DFT results

Calculations on N incorporated on the O sublattice (NO) in ferroelectric LiTaO3 (R3c) (8.33% N) with r2SCAN yield a lattice constant a of 5.156 Å, a lattice constant c of 13.88 Å, a mean distance from the doped site to its 4 nearest neighbours of 2.146 Å and a change in volume per atom of 1.198 %. With PBEsol, we obtain for neutral Al on the Ti site (AlTi) in Ti2Al5 (R-3m) (28-atom cell) a density of states within about 0.4 eV of the Fermi level of 0.617 states/eV per atom. Calculations on Ag2Cu2Al (11-20) (R3m) (7.0 Å film) with MACE-MPA-0 (machine-learned potential) yield a surface energy of 0.92 J/m2. Calculations on In3AlP4 (Cm) with PBEsol yield a lattice constant a of 7.069 Å, a lattice constant b of 4.086 Å, a lattice constant c of 13.55 Å, a density of 4.268 g/cm³, a mean distance to the nearest neighbour of 2.472 Å and a mean distance from Al to its 4 nearest neighbours of 2.429 Å. With PBE, we obtain for chalcopyrite CuInSe2 (110) (I-42d) (8.3 Å film) a mean distance to the nearest neighbour of 2.442 Å, a distance between the film's outermost nuclei of 6.713 Å and a shortest distance between two atoms of 2.341 Å. Calculations on RuNiGe2 (001) (P21) (9.5 Å film) with revPBE (remark: doubtful: it includes the strain energy of another functional's geometry) yield a surface energy of 1.64 J/m2. With PBE, we obtain for In2GaAlAs3N (Pm) an energy of mixing from In2GaAlN4 and In2GaAlAs4 in the Pm structure of 64.77 meV/atom. Calculations on neutral Sb on the In site (SbIn) (site 1 of 4) in In4Al2As3Sb3 (P3m1) (36-atom cell) with PBEsol (remark: doubtful) yield a net spin moment of the cell of 0.222 μB and a largest spin moment on one atom of 0.024 μB.